Calculated properties

## amorphous SiO2 with 4.1 OH per nm², loss peak (mostly the antisymmetric Si-O stretch of O bonded to two Si) in the infrared difference spectrum (after less before, reacting groups only, field normal to the surface, 20 cm-1 line width) of the step O-SiHCl2* + H2O → O-SiHCl(OH)* + HCl (earlier: SiHCl3 binds at O-H and loses Cl as HCl), 1.5 nm² cell
r2SCAN+rVV10 results
remark: not checked against measurements; one small patch, and a learned potential made the glass; the product may have lower forms
infrared intensity lost (per cell, as that of one line of the same height): 260 km/mol

## the gas-phase dissociative ionization e⁻ + PH2(SiH3) → PH(SiH3) + H⁺ + 2 e⁻
B2GP-PLYP-D3(BJ)//ωB97X-D3(BJ) results
remark: not checked against measurements
thermochemical threshold energy at 0 K: 16.94 eV

## one NO molecule on free-standing monolayer h-BN with a triangular nine-atom hole (six B and three N) whose 9 rim atoms each carry one H
rev-vdW-DF2 on r2SCAN+rVV10 geometries results
remark: r2SCAN+rVV10 missed its lab check on the few such cases measured; partly strain, at r2SCAN+rVV10's lattice constant; only a gas that has settled in a well meets a barrier
energy relative to the free gas (at the transition state for passing through): -0.056 eV

## wurtzite Al0.75Sc0.25N alloyed with Ga at 50% of the cation sites, fully relaxed, single Ga24Sc12Al12N48 SQS, single domain
LDA results
remark: not checked against measurements
elastic constant C11: 310 GPa
elastic constant C12: 149 GPa
elastic constant C13: 128 GPa
elastic constant C33: 264 GPa
elastic constant C44: 85 GPa

## amorphous 1:3:6 indium-gallium-zinc oxide, Zn atom (bonded to 4 O; 3.79 Å from the defect) at an O vacancy (charge 0; the missing O was bonded to 4 Zn; nearest metals Zn at 1.6 Å, Zn at 1.7 Å, Zn at 1.8 Å, Zn at 1.9 Å and Zn at 2.7 Å)
r²SCAN results
remark: such values missed their lab check; a learned potential made the glass
quadrupole coupling C_Q of ⁶⁷Zn: -17.4 MHz
field-gradient asymmetry η: 0.37

## tantalum(III) nitride (TaN) (P-6m2, #187), vacancy-assisted nickel migration, on the N sublattice, in a pair with one N vacancy
r²SCAN results
remark: not checked against measurements; may not be converged with the cell's size
solute-vacancy binding energy (positive if they attract): 1.18 eV

## a-InGaZnO4 cooled at a rate of 270 × 10¹² K/s, Zn atom (bonded to 5 O; 3.60 Å from the defect) at interstitial H (charge +1; as a hydroxyl; nearest metals Ga at 2.4 Å, In at 2.6 Å, In at 2.8 Å, Zn at 2.9 Å and Ga at 3.1 Å)
LAK on r2SCAN geometries results
remark: such values missed their lab check; a learned potential made the glass
quadrupole coupling C_Q of ⁶⁷Zn: 28.5 MHz

## germanium (100) surface in the 2×1 reconstruction with one bromine atom at each end of every dimer, etch step (*Ge)GeBr3 → *GeBr + GeBr2(g) (GeBr2 leaving; once the site has reacted with 2 Br2), periodic slab with a lateral area of 1.28 nm²
r2SCAN+rVV10 results
remark: includes the strain of a crowded layer
Ge-Br distance at the transition state (a bond that the reaction forms): 2.62 Å
Ge-Br distance at the transition state (a bond that the reaction breaks): 2.83 Å
Ge-Ge distance at the transition state (a bond that the reaction breaks): 2.66 Å

## elemental silicon (Si) (Fd-3m, #227), brittle cleavage along a (100) sheet of As solutes occupying Si lattice sites, arsenic sheet concentration 1.69/nm², equivalent to 1 in every 4 primitive planar cells, neutral supercell, split at an interlayer distance of 1.36 Å
PBEsol on rescaled r2SCAN geometries results
remark: not checked against measurements; may be of another magnetic state
change in the relaxed work of separation per As atom (its segregation energy from the crystal to the new surface, negative if it embrittles): -1.23 eV
relative change in the relaxed work of separation (from the pure crystal's): -12.4 %
relaxed work of separation (both faces together): 2.34 J/m²

## a-Ta2O5 (4.7 OH/nm²), tricarbonyl(trimethylenemethane)ruthenium adsorbed on a full inhibitor layer of acetic acid (bound by AcOH + OH* → C2H3O2* + H2O; 3.9 per nm²), less one molecule per cell,, lateral cell area: 1.27 nm²
r2SCAN+rVV10 results
remark: not checked against measurements; one patch of a glass that a learned potential made; the slab has a lower form
molecular adsorption energy (negative if bound): -1.16 eV

## thermal ALD of ruthenium on (10-15)-oriented ruthenium by sequential exposure to Ru(acac)2(CO)2 and N2H4, doses: 10 Pa for 2 s then 100 Pa for 10 s, with 5 s purges, acac: acetylacetonate
a mean-field microkinetic model on r2SCAN+rVV10//rev-vdW-DF2 (worse than guessing on published processes) results
remark: this model missed its lab check; every site acts as a step edge in the model; the precursor already loosens a ligand as it lands; the model has no sink for the precursor's carbon, so any that stays limits growth; no growth of Ru, with solid C favoured; that may be false, as this functional puts deposition too far uphill
net Ru growth per cycle (100 °C): 0.00 atoms/nm²
net Ru growth per cycle (200 °C): 0.00 atoms/nm²
net Ru growth per cycle (300 °C): 0.011 atoms/nm²

## bare Mo(110) surface, bis(ethylbenzene)molybdenum adsorbed on a full inhibitor layer of acetylacetone (enol) (bound by Hacac → C5H7O2* + ½ H2; 3.3 per nm²), lateral cell area: 1.54 nm²
rev-vdW-DF2//r2SCAN+rVV10 results
remark: not checked against measurements
molecular adsorption energy (negative if bound): -0.64 eV

## native oxide of molybdenum, modeled as amorphous MoO3 with 4.1 OH per nm², bis(2,4-dimethylpentadienyl)ruthenium adsorbed, lateral cell area: 1.46 nm²
r2SCAN+rVV10 results
remark: a structure isn't fully relaxed; includes a surface proton's move; its electronic state is in doubt; one patch of a glass that a learned potential made
shortest distance from the molecule's Ru to the surface's O: 2.06 Å
elongation of the molecule's most stretched Ru-C bond on adsorption: 6 %
net Bader charge of the adsorbed molecule: 1.68 e

## 180-degree domain wall on (10-10) in R3c-phase LiTaO3, 180° X wall, ε_xx = ε_yy = -1%, z ∥ polar axis
HSE06 on r2SCAN+rVV10 geometries results
remark: not checked against measurements; the cell's two walls differ
wall energy: 86.7 mJ/m²
barrier for the whole wall to move one step: 11.5 mJ/m²

## bixbyite diindium trioxide, substitutional nitrogen on the oxygen site, charge +3, spin 1, about C1 symmetry, nucleus: In with 5 O at 2.09 to 2.17 Å, 2.58 Å from the atom with the most spin
PBEsol on HSE06 geometries results
quadrupole coupling eQVzz/h of ¹¹⁵In: 193 MHz
net spin on the atom (in its Voronoi cell): 0.017 electrons

## gaseous C7H9 (SMILES C[CH]C1=CC=CC1)
ωB97M-V//ωB97X-D3(BJ) results
remark: not checked against measurements
adiabatic electron affinity: 0.49 eV

## gaseous AsHMe2, name: dimethylarsine
ωB97M-V//ωB97X-D3(BJ) results
As 4p share of the orbital emptied by vertical ionization: 64 %
As 4s share of the orbital emptied by vertical ionization: 14 %
C 2p share of the orbital emptied by vertical ionization: 12 %
H 1s share of the orbital emptied by vertical ionization: 9 %
root-mean-square radius of the orbital emptied by vertical ionization: 1.7 Å

## monoclinic zirconium(IV) oxide (P2_1/c, #14), substitutional fluorine on the oxygen site adjacent to an oxygen vacancy, charge 0, spin 1/2, on the O site with 4 Zr at a mean 2.21 Å and the O site with 3 Zr at a mean 2.09 Å, about C1 symmetry, nucleus: Zr with 5 O at 2.11 to 2.23 Å and 1 F at 2.23 Å, with the most spin
PBEsol on HSE06 geometries results
net spin on the atom (in its Voronoi cell): 0.321 electrons

## oxygen–sulfur neutral-atom pair in isolation, lowest-energy state found, separate α and β spatial orbitals
scalar-relativistic r2SCAN results
expectation value of S² (0.1 Å apart): 2.01
expectation value of S² (0.125 Å apart): 0.00
expectation value of S² (0.15 Å apart): 0.00
expectation value of S² (0.2 Å apart): 0.00
expectation value of S² (0.25 Å apart): 0.00
expectation value of S² (0.3 Å apart): 0.00

## the gas-phase reaction Ru(CO)4(NCMe) → Ru(CO)3(NCMe) + CO, NCMe: acetonitrile
a collision-limit estimate on ωB97M(2)//PBE0-D3(BJ) results
remark: not checked against measurements
log10 of an upper bound on the high-pressure rate constant in s⁻¹ (200 °C): 5.9
log10 of an upper bound on the high-pressure rate constant in s⁻¹ (300 °C): 8.1
log10 of an upper bound on the high-pressure rate constant in s⁻¹ (400 °C): 9.6

## ZrF4(100) in the β phase, reaction Zr* + pyridine(g) → Zr(py)* (py = pyridine) at a top Zr atom (originally bonded to 6 F), lateral cell area of 1.54 nm²
rev-vdW-DF2//r2SCAN+rVV10 results
remark: not checked against measurements
reaction energy of the ligand's uptake: -1.54 eV

## germanium-doped ZrO2, monoclinic P21/c polymorph, 6.25% cation-site doping, polar-phase (111) in-plane lattice, ε_∥ = 0%, this phase in its lowest-energy epitaxial orientation, single quasirandom Zr30Ge2O64 supercell
r2SCAN+rVV10 results
remark: the monoclinic phase is strongly distorted
effective coordination number of Ge: 5.2
mean bond length of Ge: 1.905 Å
effective coordination number of Zr: 6.1
mean bond length of Zr: 2.125 Å
effective coordination number of O: 3.0
mean bond length of O: 2.107 Å

## amorphous Al2O3 with 7.2 OH per nm², reaction O-H* + MoO2Cl2 → O-MoO2Cl* + HCl at a full inhibitor layer of bis(dimethylamino)dimethylsilane (bound by SiMe2(NMe2)2 + H* → SiC4H12N* + C2H7N; 1.8 per nm²), 1.11 nm² cell, gas at 10 Pa
transition-state theory on HSE06-D3(BJ)//r2SCAN+rVV10 results
remark: not checked against measurements; one patch of a glass that a learned potential made; the slab has a lower form; with estimated vibrations
Arrhenius activation energy of the reaction from the adsorbed state (400 °C): 1.16 eV
log10 of the rate constant of the reaction from the adsorbed state in s⁻¹ (400 °C): 4.6
log10 of the reverse rate constant in s⁻¹ (400 °C): 8.3
log10 of the reaction probability per collision (400 °C): -1.0

## amorphous MoO3 with 4.1 OH per nm² (a model of molybdenum's native oxide) versus amorphous HfO2 with 6.7 OH per nm², initial uptake of MoO2Cl2 after the inhibitor butylphosphonic acid (100 Pa; a full layer wherever it stays), precursor at 10 Pa
transition-state theory on ωB97M-V//r2SCAN+rVV10 (no better than guessing on published processes) results
remark: r2SCAN+rVV10 missed its lab check on sticking probabilities; first steps on ideal surfaces, not a film's selectivity; one patch of a glass that a learned potential made; this approach missed its lab check on selectivity; uptake on HfO2 is rough; uptake on oxidised Mo is rough
log10 of the uptake rate on oxidised Mo over that on HfO2 (250 °C): 1.0
log10 of the uptake rate on oxidised Mo over that on HfO2 (400 °C): 0.7
log10 of the uptake rate on oxidised Mo over that on HfO2 (550 °C): 0.5

## beta-carborundum, interstitial boron
r2SCAN with HSE06 band edges results
remark: a lower state may be missing
transition level above valence band (+2/+1): 1.69 eV
transition level below conduction band (+2/+1): 0.53 eV

## beta-Si3N4 (P63/m), Rh on Si's site, net spin 2 μB at charge -1 and 3 μB at charge -2
DD-r2SCAN results
mass-weighted displacement ΔQ between the charge states (-1/-2): 1.74 amu^½ Å
largest displacement of an atom between the charge states (-1/-2): 0.16 Å

## pristine Rh(111), C atom (in C2H5Zn; bonded to 3 H and C) of reacted ZnEt2 (split into C2H5Zn (on Rh) and C2H5 (on Rh)), adsorption density 1.01 nm⁻²
RPBE ΔSCF on r2SCAN+rVV10 geometries results
remark: its lab check passed, but had no case like this; other products may be lower; the hole is probably overscreened in this small cell; a charge-transfer final state, so the main line may lie higher
core-level C 1s binding energy (from the Fermi level, calibrated to one measured line): 284.39 eV

## gaseous RhH(CO)⁻, doublet, anion of: carbonylhydridorhodium
ωB97X-D3(BJ) results
Rh-H distance: 1.747 Å
Rh-C distance: 1.831 Å
C-Rh-H angle: 180 degrees

## ordered Hf0.5Zr0.5O2 (Pc, #7), substitutional silicon on the hafnium site, ordered alloy, lowest-energy configuration for each charge state
DD-r2SCAN results
remark: the supercell may bias an open shell's anisotropy; not checked against measurements
lowest principal value of the elastic dipole (positive if it expands the crystal) (charge -1, Fermi level at the valence band top): 3.0 eV
middle principal value of the elastic dipole (positive if it expands the crystal) (charge -1, Fermi level at the valence band top): 4.6 eV
highest principal value of the elastic dipole (positive if it expands the crystal) (charge -1, Fermi level at the valence band top): 7.2 eV

## Ta–O bond cleavage in TaO(OH)2-OTaO(OH)2 (a cluster model of Ta2O5) by NH3 in aqueous solution, 3 additional explicit water molecules, 1 M etchant, pathway in which the metal first binds the incoming group
r2SCAN-D4/SMD//B3LYP-D4 results
remark: this method missed its lab check; the change with temperature is unreliable; the metal has fewer neighbors than in many solids, so may react far more easily than its film; the metal may hold too few waters; ωB97M-V's barriers on metals are below measured ones; forms with a further bridge, which can be much lower, were left out
log10 of the Eyring rate per bond in s⁻¹ (80 °C, 1 mol/L of etchant): 2.6

## hydroxylated monoclinic HfO2(001), with 7.6 bridging OH per nm², O atom (in ClMoO2; bonded to Mo) of the adsorbed product of the step O-H* + MoO2Cl2 → O-MoO2Cl* + HCl, coverage 0.95 per nm²
PBEsol ΔSCF on r2SCAN+rVV10 geometries results
remark: not checked against measurements; the product may have lower forms
core-level O 1s binding-energy shift (relative to O bonded to Mo in gaseous MoO2Cl2): -2.70 eV

## Br-loss channel forming BI2⁻ in DEA to gaseous BBrI2
CCSD(T)//ωB97X-D3(BJ) results
remark: not checked against measurements
thermochemical threshold energy at 0 K: 2.13 eV